At the HSE06 (relaxed in HSE06) level, N_O in amorphous Ga-Zn oxide (Ga:Zn = 1:5) (fourfold O site in the pristine host with Ga at 1.84 Å and Zn at 1.96, 2.06 and 2.15 Å, E_F = E_C, ½N2 and ½O2 as references) (remark: a learned potential made the glass; not checked against measurements, and a related check on crystals missed; one site in one model) shows an E_form, charge state +1 of 6.20 eV, an E_form, charge state 0 of 4.73 eV and an E_form, charge state -1 of 3.23 eV.
According to r2SCAN+rVV10//rev-vdW-DF2, the CH2C(C)CHO adsorbate on Ru(10-15) (remark: the same calculation in rev-vdW-DF2 missed its lab check) has a formation energy E_f with respect to gaseous CH4, H2O and H2 of 3.51 eV.
According to r2SCAN+rVV10//rev-vdW-DF2, AlH2 adsorbed on Ir(111) (remark: the same calculation in rev-vdW-DF2 missed its lab check; a bond is so stretched that an adsorbate may be little more than its pieces) has a formation energy using bulk aluminum and the gas-phase H2 molecule as references of -2.60 eV.
According to HISS, a single F-for-O substitution in an amorphous oxide with cation composition In:Ga:Zn = 2:1:1 (O site originally coordinated by Ga (1.84 Å), Zn (1.86 Å) and In (2.14 Å), E_F at the CBM, referenced to ½F2 and ½O2) (remark: a learned potential made the glass; not checked against measurements; one site in one model; in a larger cell the conduction band may take its electrons; includes a lasting rearrangement of the glass) has an E_form, charge state -1 of 0.59 eV.
At the rev-vdW-DF2 level, the hydrogen adatom on the (111) face of rhodium with a pre-existing C5H5 adlayer of 1.3 rings per nm² (in-plane cell area 1.57 nm²) (remark: this method missed its lab check on clean surfaces) shows a H2(g)-referenced formation energy of -0.52 eV.
At the optB88-vdW//rev-vdW-DF2 level, SiCl3 adsorbed on the Ni/Si termination of NiSi(111) (remark: the same calculation in rev-vdW-DF2 missed its lab check) shows a formation energy E_f with respect to gaseous HCl, SiH4 and H2 of -3.69 eV.
According to rev-vdW-DF2, Ti(CH3NCH2)/C54-TiSi2(111) (Si-terminated) (remark: this method missed its lab check) has a ΔE_f [Ti(s), CH4(g), NH3(g), H2(g) reference] of 1.01 eV.
According to HSE06 (relaxed in HSE06), self-trapped holes (peroxide, charge state +2) in amorphous In-Zn-O (In:Zn = 1:2) (on atoms within a few Å of an O site at the top of the valence band, originally bonded to Zn at 1.92 Å, Zn at 1.94 Å, In at 2.09 Å, Zn at 2.10 Å, Fermi level at the conduction band minimum, against the perfect film) (remark: a learned potential made the glass; not checked against measurements, and a related check on crystals missed; one site in one model) has an E_form, charge state +2 of 2.96 eV.
At the RPBE//rev-vdW-DF2 level, Ti(NH3)Cp2 adsorbed on N/Ti-terminated TiN(100) (remark: the same calculation in rev-vdW-DF2 missed its lab check) shows a ΔE_f [Ti(s), CH4(g), NH3(g), H2(g) reference] of 12.70 eV.
According to HSE, interstitial H near the interface of amorphous HfO2 on amorphous In3GaZn2O8 (7.0 Å into the amorphous In3GaZn2O8 from interface 2, bonded to 1 O at charge +1, bonded to 2 In at charge -1, Fermi level at the VBM of amorphous In3GaZn2O8, against H2 molecules) (remark: one site in one model; not checked against measurements) has an E_form(q = +1) of -2.90 eV.
According to r2SCAN+rVV10//rev-vdW-DF2, Al(CH2CHCH2)(CH3) adsorbed on the Al/Co termination of CoAl(110) (remark: the same calculation in rev-vdW-DF2 missed its lab check; the slab's lower magnetic state isn't used) has a formation energy relative to Al(s), CH4(g) and H2(g) of 1.35 eV.
At the optB88-vdW//rev-vdW-DF2 level, the CH2CH(CH2)O adsorbate on Mo(110) (remark: the same calculation in rev-vdW-DF2 missed its lab check) shows a formation energy E_f with respect to gaseous CH4, H2O and H2 of 1.23 eV.
At the HSE level, an interstitial N2 molecule in amorphous In-Ga-Zn oxide (In:Ga:Zn = 3:2:1) (at a site beside a void where it rests at charge 0 as an N2 molecule, with N bonded to no metal, and N bonded to no metal, Fermi level at the conduction band minimum, against N2 gas) (remark: a learned potential made the glass; not checked against measurements; without dispersion; one site in one model) shows an E_form, charge state 0 of 1.41 eV.
According to optB88-vdW//rev-vdW-DF2, CH3CH(CH3)O adsorbed on the (110) facet of Al3Ti with Al as the terminating layer (remark: the same calculation in rev-vdW-DF2 missed its lab check) has a formation energy E_f with respect to gaseous CH4, H2O and H2 of 0.43 eV.
At the HSE level, interstitial F in a non-crystalline In-Ga-Zn mixed oxide (In:Ga:Zn = 10:1:1 by moles of metal) (fluoride site at q = -1, F–In bond lengths 2.19, 2.28 and 2.32 Å, E_F at the CBM, referenced to ½F2) (remark: a learned potential made the glass; not checked against measurements; one site in one model) shows an E_form, charge state -1 of -2.31 eV.
According to HSE06 (relaxed in HSE06), interstitial O in a non-crystalline In-Ga-Zn mixed oxide (In:Ga:Zn = 4:1:1 by moles of metal) (at a site where it rests at charge 0 as a peroxide ion, with O bonded to Ga at 1.94 Å, Zn at 2.11 Å, In at 2.47 Å, and O bonded to In at 2.25 Å, In at 2.29 Å, Fermi level at the conduction band minimum, against ½O2) (remark: a learned potential made the glass; not checked against measurements, and a related check on crystals missed; one site in one model) has an E_form, charge state 0 of 0.99 eV, an E_form, charge state -1 of 0.17 eV and an E_form, charge state -2 of -0.49 eV.
According to HISS, an interstitial N2 molecule in amorphous InGaZnO4 of low density (5.24 g/cm³) (at a site beside a void where it rests at charge 0 as an N2 molecule, with N bonded to no metal, and N bonded to no metal, Fermi level at the conduction band minimum, against N2 gas) (remark: a learned potential made the glass; not checked against measurements; without dispersion; one site in one model) has an E_form, charge state 0 of 0.01 eV.
At the optB88-vdW//rev-vdW-DF2 level, the MoO(HCl)(NH)Cl3 adsorbate on the mixed molybdenum/nitrogen termination of beta-Mo2N(001) (remark: the same calculation in rev-vdW-DF2 missed its lab check; some starts fell apart, so it may be short-lived) shows an E_f [Mo(s)/HCl(g)/NH3(g)/H2O(g)/H2(g) references] of -5.76 eV.
At the DD-PBE0 level, interstitial F in a non-crystalline In-Ga-Zn mixed oxide (In:Ga:Zn = 1:4:1 by moles of metal) (site where it relaxes to a fluoride ion in charge state -1, F coordinated to two Ga atoms at 1.96 and 2.11 Å, E_F at the CBM, relative to ½F2) (remark: a learned potential made the glass; not checked against measurements; one site in one model) shows an E_form, charge state -1 of -3.62 eV.
According to RPBE//rev-vdW-DF2, AlBrCl adsorbed on Al/Sc-terminated Al3Sc(111) (remark: the same calculation in rev-vdW-DF2 missed its lab check) has a ΔE_f [Al(s), HBr(g), HCl(g), H2(g) reference] of -2.73 eV.
According to HISS, interstitial O in amorphous In-Ga-Zn oxide (In:Ga:Zn = 1:3:2) (at a site where it rests at charge 0 as a peroxide ion, with O bonded to Ga at 1.92 Å, Zn at 2.12 Å, and O bonded to Ga at 1.89 Å, Zn at 2.00 Å, Fermi level at the conduction band minimum, against ½O2) (remark: a learned potential made the glass; not checked against measurements, and a related check on crystals missed; a single hole may be bound too weakly; one site in one model) has an E_form, charge state -1 of -0.18 eV.
At the RPBE//rev-vdW-DF2 level, BC on the Ru/Si-terminated CsCl-type RuSi(110) surface (remark: the same calculation in rev-vdW-DF2 missed its lab check; the surface itself rearranges) shows a formation energy E_f with respect to gaseous BH3, CH4 and H2 of 2.04 eV.
At the HSE06 (relaxed in HSE06) level, F_O in amorphous In-Zn oxide (In:Zn = 1:3) (O site originally coordinated by two Zn (1.99, 2.02 Å) and two In (2.13, 2.30 Å), Fermi level at the CBM, relative to ½F2 and ½O2) (remark: a learned potential made the glass; not checked against measurements; one site in one model) shows an E_form, charge state +1 of -0.64 eV and an E_form, charge state -1 of 0.80 eV.
At the rev-vdW-DF2 level, CH3NHCH adsorbed on W(110) (remark: this method missed its lab check) shows a formation energy E_f with respect to gaseous CH4, NH3 and H2 of 0.77 eV.
At the r²SCAN level, N_O in amorphous In-Zn oxide (In:Zn = 1:5) (O site originally coordinated by three Zn (1.90, 1.91, 1.92 Å) and one In (2.30 Å), E_F at the CBM, referenced to ½N2 and ½O2) (remark: a learned potential made the glass; not checked against measurements, and a related check on crystals missed; one site in one model; may include the glass's own relaxation) shows an E_form, charge state -1 of 4.15 eV.
According to HSE06 (relaxed in HSE06), F on O's site in amorphous In-Ga-Zn oxide (In:Ga:Zn = 1:3:6) (at an O site originally bonded to Ga at 1.82 Å, Ga at 1.83 Å, Zn at 1.98 Å, Fermi level at the conduction band minimum, against ½F2 and ½O2) (remark: a learned potential made the glass; not checked against measurements; one site in one model) has an E_form, charge state +1 of 0.09 eV.
According to r²SCAN, near-interface oxygen vacancy in a-ZrO2/a-Al2O3 (3.1 Å into the amorphous ZrO2 from interface 2, site bonded to 2 Zr, E_F at the VBM of amorphous ZrO2, vs. O2 molecules) (remark: one site in one model; a lower structure may be missing; not checked against measurements) has an E_form(q = +2) of -0.10 eV.
At the rev-vdW-DF2 level, the SiHN(C(CH3)(NCH(CH3)2))(CH(CH3)2) surface species on Co(0001) (remark: this method missed its lab check) shows an energy of formation from CH4(g), NH3(g), SiH4(g) and H2(g) of 4.48 eV.
According to r2SCAN+rVV10//rev-vdW-DF2, HCO adsorbed on Co/Si-terminated CoSi(100) precovered with 13.7 Si per nm² (1.17 nm² cell) (remark: the same calculation in rev-vdW-DF2 missed its lab check on clean surfaces; the surface itself rearranges; the slab's lower magnetic state isn't used) has a formation energy E_f with respect to gaseous CH4, H2O and H2 of 0.79 eV.
At the DD-PBE0 level, an H2O impurity (one molecule, intact or as two OH) in amorphous 5:1:3 In-Ga-Zn oxide (at a site beside a void where it rests at charge 0 as two hydroxyls, with O bonded to Zn at 2.06 Å, In at 2.23 Å, In at 2.24 Å, and O bonded to Zn at 2.08 Å, In at 2.15 Å, In at 2.51 Å, Fermi level at the conduction band minimum, against water vapour) (remark: a learned potential made the glass; not checked against measurements, and a related check on crystals missed; without dispersion; one site in one model) shows an E_form, charge state 0 of -0.78 eV.
At the rev-vdW-DF2 level, cyclo[CH2CH2CH2CH2CH](ads) on Ni(111) (remark: this method missed its lab check) shows a formation energy with CH4(g) and H2(g) as reference states of 3.63 eV.
According to r²SCAN, an O vacancy near the interface of Si2N2O on Si(001) (1.8 Å into the amorphous Si2N2O from interface 2, at a site bonded to 2 Si, Fermi level at the VBM of Si, against O2 molecules) (remark: one site in one model; a lower state of another sort isn't counted; not checked against measurements) has an E_form(q = +1) of 5.38 eV.